DFT results

Ru(0001), with a quarter layer of O in hcp hollows (2×2), Si atom (bonded to N and 3 C) of intact adsorbed SiMe3(NEt2), coverage 0.99 per nm² by r²SCAN ΔSCF on r²SCAN+rVV10 geometries (remark: not checked against measurements) => initial-state part of the Si 2p3/2 shift (relative to Si bonded to N and 3 C in gaseous SiMe3(NEt2), after adding the adsorbate-free surface's work function) 1.45 eV